Simulation summary

Compound	Space group	Theory	Result
monoclinic CaCrLaO6Ti	No. 8	HSE06	computed electronic band gap 3.59 eV
rhombohedral Ba2BiNbO6	No. 148	r²SCAN+rVV10	average volume per atom 15.6 Å³ per atom